Simulation summary

ZnAl2O4 spinel (Fd-3m) was studied in HSE06+D3 (remark: the highest polar mode's), where its long-wavelength transverse optical (TO) phonon frequency equals 680 cm-1.
NaCl-type potassium iodide was studied in AM05, where its long-wavelength transverse optical (TO) phonon frequency equals 85.1 cm-1. Experiment gives KI (Fm-3m) a zone-centre TO phonon of 101 cm⁻¹ (cubic).